NbAl₃ [Pmm2]
functional: DFT (PBEsol)
spectral reflectance at 589 nm: 55.88 %
n at 589 nm: 4.673
extinction coefficient at 589 nm: 3.192
n at 193 nm: 0.772
extinction coefficient at 193 nm: 2.788

In₇GaSe₄S₄ [P3m1], (0001)-plane biaxial strain: -3%
functional: r2SCAN+D3(BJ)
out-of-plane strain ε_⊥ for the (0001) orientation: 1.899 %